Computed values

According to transition-state theory on r²SCAN+rVV10, aniline adsorbed on Mo(110)-(2×1)-O (0.5 ML, threefold hollow sites) (in-plane cell area 1.12 nm²) (remark: not checked against measurements) has an Arrhenius E_des for intact molecular desorption at 250 °C of 1.25 eV, a log10 of the frequency factor for molecular desorption in s⁻¹ at 250 °C of 17.9, a log10 of the rate constant for non-dissociative desorption in s⁻¹ at 150 °C of 3.0, a log10 of the rate constant for non-dissociative desorption in s⁻¹ at 250 °C of 5.8, a log10 of the rate constant for non-dissociative desorption in s⁻¹ at 350 °C of 7.8 and a log10 of the rate constant for non-dissociative desorption in s⁻¹ at 450 °C of 9.1.
According to DFT-r2SCAN, Mg_Zn–Hᵢ in IGZO (P2/m) (Ga and Zn ordered in rows, charge +1, C1 symmetry, local vibrational mode: the 2nd highest of 3, a bend or wag of H across its bond to O) has a Δω_harm (¹⁶O → ¹⁸O at an O site 0.97 Å from the defect H) of -2.8 1/cm.
At the DFT-HSE06 level, a Si vacancy near the interface of pseudomorphic Si₀.₇₅Ge₀.₂₅ on Si(001) (depth 3.4 Å in Si (interface 1), site coordinated by 4 Si) (remark: one site in one model; a nearby site is lower; a lower state of another sort isn't counted; this method missed its lab check) shows a position of the vertical 0 → -1 level above the top of the valence band of Si₀.₇₅Ge₀.₂₅ of 0.69 eV, an energy gained by relaxing the defect in charge state -1 from the geometry of charge state 0 of 0.22 eV, a position of the vertical -1 → 0 level above the top of the valence band of Si₀.₇₅Ge₀.₂₅ of 0.32 eV, an energy gained by relaxing the defect in charge state 0 from the geometry of charge state -1 of 0.14 eV and a ΔQ (0/-1) of 3.5 amu^½ Å.
At the r²SCAN+rVV10 level, a freestanding HfO₂ membrane with (100) faces and 6 cation layers, derived from the polar oIII polymorph (Pca2_1) (polar axis [001], no adsorbates) (remark: not checked against measurements; the k-mesh can miss a band edge) shows an average bulk-based EA of the two surfaces of 3.05 eV.
According to r²SCAN-D4//ωB97X-D3(BJ), gaseous Ni(CO) (name: carbonylnickel) (remark: not checked against measurements; the double hybrid and the other functionals disagree) has a vertical ionisation energy (VIE) of 8.11 eV.
At the DFT-r2SCAN level, brittle cleavage parallel to the (101) crystallographic plane of nickel monosilicide (Pnma) (isostructural with MnP, b axis shortest and c longest, split between layers 0.71 Å apart to give two silicon-terminated surfaces) shows an unrelaxed E_sep (opening δ = 0.15 Å) of 0.137 J m-2, an unrelaxed E_sep (opening δ = 0.3 Å) of 0.469 J m-2, an unrelaxed E_sep (opening δ = 0.45 Å) of 0.902 J m-2, an unrelaxed E_sep (opening δ = 0.6 Å) of 1.378 J m-2, an unrelaxed E_sep (opening δ = 0.8 Å) of 2.004 J m-2 and an unrelaxed E_sep (opening δ = 1.05 Å) of 2.690 J m-2.
According to DFT-PBEsol, a Mn_Cu center in θ-copper dialuminide (remark: not checked against measurements) has a trace of the relaxation volume tensor of -1.0 Å³, a site-projected magnetic moment at the solute, μ_solute of 1.1 Bohr magnetons, a total magnetization change on defect formation of 1.3 Bohr magnetons, a slope of the defect formation energy versus biaxial strain in the (001) plane (tensile positive) of -25 meV/% and a ∂E_form/∂ε for [100] uniaxial loading with free lateral relaxation, tensile strain positive of -8 meV/%.
According to PBEsol ΔSCF on r²SCAN+rVV10 geometries, a C atom (in C3H9Si; bonded to 3 H and Si) of reacted SiHMe3 (split into C3H9Si (on Ru) and H (on Ru)) on pristine Ru(0001) (adsorbate coverage of 0.99 per nm²) (remark: its lab check passed, but had no case like this; other products may be lower) has a C 1s binding energy (referenced to the Fermi level, calibrated to one measured line) of 283.60 eV.